{"compound": "cubic ordered Ta0.5Nb0.5", "space_group": "Pm-3m, #221", "method": "WC", "remark": "doubtful: it includes the strain energy of another functional's geometry", "mixing enthalpy (reference states: Nb and Ta, both in space group Im-3m) [meV per atom]": -1.901}